formula  space group  system  functional  workfunction [eV]  measured
(100) ordered Al0.75In0.25 surface  I4/mmm  4.2-Å-thick slab  LDA  4.50  -
(100) bct elemental tin surface  I4/mmm  6.0-Å-thick slab  GGA-PBE  3.93  Sn (I41/amd): work function = 4.4 eV ((100) face)
(11-20) Pb3SSe2 surface  P-3m1  6.5-Å-thick slab  GGA-PBEsol  4.25  -
CeS  Fm-3m  (110) surface, 5.9 Å film  GGA-PBEsol  2.51  CeS (phase not stated): work function = 3.95 eV (1700 K, thermionic emission)